Computed values

Formula, Space group, Functional, Result, experiment
Nb14C6NTe7Se7, P3, r²SCAN+rVV10, density 7.28 g/cm³; energy above competing phases 11 meV/atom; cohesive energy 6.01 eV/atom; states at Fermi level 0.30 per eV per atom, -
V3Mg3O8, R-3m, DFT (r2SCAN), volume 10.5 Å³ per atom, -
lanthanum oxysulfate, C2/c, DFT (r2SCAN), density 5.44 g/cm³; energy above competing phases -121 meV/atom; cohesive energy 6.05 eV/atom, "density 5.56 g/cm³ (directly measured density, not X-ray)"
PbIn6Ni10Ge10, Amm2, DFT (PBEsol), calculated band gap 0.00 eV, -